We ran DFT (PBEsol) on La2Y3 in R-3m (remark: without LO-TO splitting) and found that its highest Γ-point phonon frequency is 126 cm⁻¹.
We ran HSE06 hybrid DFT on Cd at the vanadium position (Cd_{V}) in ilmenite-type CuVO3 in No. 148 (substituted fraction x = 1/8) (remark: doubtful) and found that its calculated largest E_g near the Fermi energy is 0.839 eV.